First-principles data

PBEsol run on rhombohedral AgBiPI (R3m, No. 160) finished: lattice constant a = 4.074 Å, lattice constant c = 21.48 Å, density = 7.660 g/cm³, mean distance to the nearest neighbour = 2.797 Å, shortest distance between two atoms = 2.705 Å
PBEsol run on trigonal Cu2GaAlO4 (P-3m1, No. 164), neutral vacant Cu site, -1.2% biaxial strain in the (0001) plane, 32-atom supercell (remark: doubtful) finished: net spin moment of the cell = 0.443 μB, largest spin moment on one atom = 0.100 μB
r2SCAN run on zincblende copper(I) bromide (110) surface, 10.1-Å-thick slab finished: electron affinity = 3.80 eV
PBE+D3(BJ) run on monoclinic MgZn3Si4O12 (C2, No. 5) (remark: doubtful: it includes the strain energy of another functional's geometry) finished: formation energy = -2.25 eV per atom